DFT results

Task: estimate the HSE result for C-site N (site 2 of 3) in 6H-carborundum in P6₃mc (doped with 4.17% nitrogen) (remark: doubtful).
Answer: M_tot per cell 0.500 μB and max. atomic spin moment m_s 0.008 μB

Q: What does HSE give for P substituting for S in HfSSe in P-3m1 (1 in 8) (remark: doubtful)?
A: The M_tot per cell is 0.000 μB and the max. atomic spin moment m_s is 0.000 μB.

Q: What does vdW-DF-cx give for O-site N (site 1 of 3) in B-tantalum(V) oxide (doped with 5% nitrogen)?
A: The M_tot per cell is 1 μB and the max. atomic spin moment m_s is 0.629 μB.

Q: What does LDA give for Mo-site Sb (site 2 of 2) in WMo₃S₈ in P6̄m2 (1 of 12 replaced)?
A: The M_tot per cell is 0.931 μB and the max. atomic spin moment m_s is 0.191 μB.

Task: estimate the GGA-PBE result for In substituting for W in 3R-WS2 in R3m (1 in 16) (remark: doubtful: the moment doesn't fit the electron count, so bands are partly filled on this k-mesh).
Answer: M_tot per cell 0.540 μB and max. atomic spin moment m_s 0.069 μB

Task: estimate the GGA-PBE result for Al substituting for Ni in PdNi in R-3m (25% Al).
Answer: M_tot per cell 1.692 μB and max. atomic spin moment m_s 0.484 μB

Q: What does LDA give for a neutral Ga self-interstitial in zinc-blende gallium(III) phosphide (calculated in a cell of 32 atoms) (remark: doubtful)?
A: The M_tot per cell is 0.000 μB and the max. atomic spin moment m_s is 0.000 μB.

Q: What does GGA-PBE give for Cu-site Ge in NiCu₂ in Fm3̄m (1 of 16 replaced) (remark: doubtful: the moment doesn't fit the electron count, so bands are partly filled on this k-mesh)?
A: The M_tot per cell is 1.227 μB and the max. atomic spin moment m_s is 0.128 μB.

Task: estimate the GGA-PBE result for a neutral Zn-on-In antisite in ScZnInO4 in R3m (28-atom cell).
Answer: M_tot per cell 0.975 μB and max. atomic spin moment m_s 0.131 μB

Q: What does LDA give for Se-site Bi (site 3 of 5) in W₄Se₅Te₃ in P3m1 (1 of 15 replaced) (remark: doubtful)?
A: The M_tot per cell is 0.496 μB and the max. atomic spin moment m_s is 0.126 μB.

Task: estimate the LAK result for Ge-site Al (site 1 of 3) in SnGe₃Si₂N₈ in Pm (doped with 16.7% aluminum) (remark: doubtful: the moment doesn't fit the electron count, so bands are partly filled on this k-mesh).
Answer: M_tot per cell 0.800 μB and max. atomic spin moment m_s 0.247 μB

Q: What does mBJ give for Mg-site Fe in wurtzite magnesia in P6₃mc (1 of 18 replaced)?
A: The M_tot per cell is 4 μB and the max. atomic spin moment m_s is 3.639 μB.

Q: What does RPBE give for N substituting for O (next to 3 O, 2 Ta and 2 Y) in YTaO4 in P21 (1 in 16)?
A: The M_tot per cell is 1 μB and the max. atomic spin moment m_s is 0.686 μB.

Task: estimate the GGA-PBEsol result for Ga-site Fe in GaAlNP in P3m1 (1 of 9 replaced) (remark: doubtful: the moment doesn't fit the electron count, so bands are partly filled on this k-mesh).
Answer: M_tot per cell 4.372 μB and max. atomic spin moment m_s 3.360 μB

Q: What does GGA-PBE give for Ga-site Cd in ScGaO₃ in R3c (1 of 8 replaced)?
A: The M_tot per cell is 1 μB and the max. atomic spin moment m_s is 0.089 μB.

Q: What does r2SCAN+D3(BJ) give for Ba substituting for La (site 2 of 2) in cubic La2O3 in Ia-3 (1 in 16) (remark: doubtful: the moment doesn't fit the electron count, so bands are partly filled on this k-mesh)?
A: The M_tot per cell is 0.612 μB and the max. atomic spin moment m_s is 0.047 μB.

Q: What does GGA-PBEsol give for a neutral I vacancy in LiIO3 in P3 (30-atom cell) (remark: doubtful: the moment doesn't fit the electron count, so bands are partly filled on this k-mesh)?
A: The M_tot per cell is 0.851 μB and the max. atomic spin moment m_s is 0.063 μB.

Task: estimate the HSE result for neutral antisite Si on the Cr sublattice in a sheet of chromium silicon tritelluride (calculated in a cell of 30 atoms).
Answer: M_tot per cell 14 μB and max. atomic spin moment m_s 3.454 μB

Task: estimate the GGA-PBEsol result for neutral antisite Co on the Si sublattice in CoNiSi₄ in P4/mmm (calculated in a cell of 24 atoms) (remark: doubtful).
Answer: M_tot per cell 1.787 μB

Task: estimate the GGA-PBE result for Al-site Ti in GaAlSb₂ in R3m (1 of 7 replaced).
Answer: M_tot per cell 0.998 μB and max. atomic spin moment m_s 0.693 μB

Q: What does HSEsol give for Mg-site Ag in magnesium germanium nitride in R3̄m (1 of 7 replaced) (remark: doubtful)?
A: The M_tot per cell is 0.250 μB and the max. atomic spin moment m_s is 0.061 μB.

Q: What does WC give for neutral antisite Co on the Ta sublattice in gamma′-TaCo₃ (calculated in a cell of 32 atoms)?
A: The M_tot per cell is 7.781 μB and the max. atomic spin moment m_s is 1.815 μB.

Q: What does GGA-PBEsol give for a neutral O interstitial in Sc3AlN4 in Pm-3m (32-atom cell) (remark: doubtful: the moment doesn't fit the electron count, so bands are partly filled on this k-mesh)?
A: The M_tot per cell is 1.832 μB and the max. atomic spin moment m_s is 0.329 μB.

Q: What does r2SCAN+D3(BJ)-ATM give for a neutral O vacancy in a sheet of Tl2O (36-atom cell)?
A: The M_tot per cell is 0.000 μB and the max. atomic spin moment m_s is 0.000 μB.

Task: estimate the GGA-PBE result for a neutral H interstitial in Zr₃TiO₈ in I4̄2m (calculated in a cell of 24 atoms).
Answer: M_tot per cell 1 μB and max. atomic spin moment m_s 0.520 μB

Q: What does LDA give for In-site Si (site 4 of 8) in In₈Te₃Se₃S₂ in P3m1 (doped with 4.17% silicon) (remark: doubtful)?
A: The M_tot per cell is 0.000 μB and the max. atomic spin moment m_s is 0.000 μB.

Task: estimate the GGA-PBE result for Cd-site Ag in zinc-blende cadmium(II) oxide (1 of 16 replaced).
Answer: M_tot per cell 1.074 μB and max. atomic spin moment m_s 0.282 μB

Task: estimate the GGA-PBEsol result for a neutral K vacancy in K₄NaCl₅ in I4/m (calculated in a cell of 30 atoms).
Answer: M_tot per cell 0.987 μB and max. atomic spin moment m_s 0.074 μB

Task: estimate the LDA result for a neutral F vacancy in rhombohedral aluminum trifluoride (calculated in a cell of 32 atoms).
Answer: M_tot per cell 1 μB and max. atomic spin moment m_s 0.539 μB

Task: estimate the r2SCAN+D3(BJ) result for Se-site As in Ga₄SeS₃ in P3m1 (1-in-4 doping, with -2.4% equibiaxial strain parallel to (0001)) (remark: doubtful: the moment doesn't fit the electron count, so bands are partly filled on this k-mesh).
Answer: M_tot per cell 0.556 μB and max. atomic spin moment m_s 0.130 μB

Task: estimate the GGA-PBE result for Mg-site Au (site 1 of 2) in olivine-type Mg₂SnS₄ (1 of 8 replaced).
Answer: M_tot per cell 1.001 μB and max. atomic spin moment m_s 0.288 μB

Task: estimate the LAK result for a neutral Si vacancy (site 1 of 2) in GeSi₅N₈ in I4̄ (calculated in a cell of 28 atoms).
Answer: M_tot per cell 4 μB and max. atomic spin moment m_s 0.512 μB